Computed values

* gas-phase ion-pair formation e⁻ + SiCl3(NMe2) → SiCl2(NMe2)⁺ + Cl⁻ + e⁻: CCSD(T)//ωB97X-D3(BJ) (remark: not checked against measurements) thermochemical threshold Eth(0 K) 7.81 eV
* gas-phase dissociative electron attachment e⁻ + SiF3(OMe) → SiF3 + OCH3⁻: CCSD(T)//ωB97X-D3(BJ) (remark: not checked against measurements) thermochemical threshold Eth(0 K) 3.94 eV